DFT results

HfRh (P4/mmm, #123)
functional: r2SCAN
density of states within about 0.2 eV of the Fermi level: 0.913 states/eV per atom
mean Fermi velocity: 5.225 10⁵ m/s

TiMoS₂Se₂ (P3m1, #156), under uniaxial strain of +3% in the [112̄0] direction
functional: r2SCAN+D3(BJ)
density of states within about 0.2 eV of the Fermi level: 0.254 states/eV per atom
energy relative to the unstrained cell: 8.077 meV/atom
uniaxial stress, positive in tension: 4.216 GPa

Au₂AlBO₄ (I4̄, #82)
functional: vdW-DF2
density of states within about 0.2 eV of the Fermi level: 0.526 states/eV per atom

YScAu₂Cd₂ (P4/mmm, #123), (110) plane strained biaxially by +1.5%
functional: SCAN
density of states within about 0.2 eV of the Fermi level: 0.443 states/eV per atom

Ge3S2Te4 (P3m1), +1% biaxial strain in the (0001) plane
functional: rev-vdW-DF2
density of states within about 0.2 eV of the Fermi level: 0.766 states/eV per atom
energy relative to the unstrained cell: 1.700 meV/atom
mean in-plane stress, positive in tension: 0.868 GPa

CoPt2Ni5 (I4/mmm)
functional: WC
density of states within about 0.2 eV of the Fermi level: 1.348 states/eV per atom
spin polarisation near the Fermi level: -69.53 %
largest spin moment on one atom: 1.879 μB

ZrPdAuIn (F4̄3m, #216)
functional: rev-vdW-DF2
density of states within about 0.2 eV of the Fermi level: 0.445 states/eV per atom
mean Fermi velocity: 5.799 10⁵ m/s

VFeNi₂ (P4/mmm, #123), (001) plane strained biaxially by -0.5%
functional: r2SCAN
remark: doubtful
density of states within about 0.2 eV of the Fermi level: 0.613 states/eV per atom
mean Fermi velocity: 2.078 10⁵ m/s
spin polarisation near the Fermi level: -89.85 %
largest spin moment on one atom: 2.646 μB

Au₃Cd₄ (I4/mmm, #139)
functional: LDA
density of states within about 0.2 eV of the Fermi level: 0.323 states/eV per atom

TaSe₂ (tantalum diselenide) (Fmm2, #42)
functional: optB88-vdW
density of states within about 0.2 eV of the Fermi level: 0.847 states/eV per atom
mean Fermi velocity: 2.479 10⁵ m/s

Al5P4As (R-3m)
functional: PBEsol
density of states within about 0.2 eV of the Fermi level: 0.310 states/eV per atom

Na₄Si₃Ge (Pmm2, #25)
functional: LDA
density of states within about 0.2 eV of the Fermi level: 0.265 states/eV per atom

ZrSe₃ (zirconium triselenide) (Cmcm, #63)
functional: LDA
density of states within about 0.2 eV of the Fermi level: 0.244 states/eV per atom

NbZr₂Te₃SSe₂ (Cm, #8)
functional: r2SCAN+D3(BJ)
density of states within about 0.2 eV of the Fermi level: 0.416 states/eV per atom
shear modulus (Hill average): 20.57 GPa
Young's modulus (Hill average): 50.49 GPa
Poisson's ratio (Hill average): 0.227

NbW7 (P4/mmm), at 8 GPa
functional: PBEsol
density of states within about 0.2 eV of the Fermi level: 0.371 states/eV per atom

Co₆PtNi (C2/m, #12)
functional: r2SCAN
density of states within about 0.2 eV of the Fermi level: 0.794 states/eV per atom
spin polarisation near the Fermi level: -67.57 %
largest spin moment on one atom: 2.004 μB

InGa₄P₃Bi₂ (R3m, #160), lattice parameters set to InGa₄As₃Bi₂ values
functional: r2SCAN
density of states within about 0.2 eV of the Fermi level: 0.084 states/eV per atom

ZnGa₂GeO₆ (P6̄m2, #187)
functional: rev-vdW-DF2
density of states within about 0.2 eV of the Fermi level: 0.076 states/eV per atom

RuPd2Pt6 (Immm)
functional: PBEsol
remark: doubtful
density of states within about 0.2 eV of the Fermi level: 1.792 states/eV per atom
largest spin moment on one atom: 0.729 μB

1T-niobium diselenide (P3̄m1, #164)
functional: LDA
density of states within about 0.2 eV of the Fermi level: 0.609 states/eV per atom
mean Fermi velocity: 4.548 10⁵ m/s

Hf₃Ti₃Ir₂ (R32, #155)
functional: HISS
density of states within about 0.2 eV of the Fermi level: 0.772 states/eV per atom

GeSi7C2 (Imm2), at 6 GPa
functional: mBEEF
density of states within about 0.2 eV of the Fermi level: 0.214 states/eV per atom

BaIr₂BAs (I4mm, #107), sheared by +5.4% between the [110] and [001] axes
functional: PBEsol
density of states within about 0.2 eV of the Fermi level: 0.275 states/eV per atom
energy relative to the unstrained cell: 7.370 meV/atom
shear stress: 2.316 GPa

La₄RhAg₃ (Pmm2, #25)
functional: r2SCAN
density of states within about 0.2 eV of the Fermi level: 0.819 states/eV per atom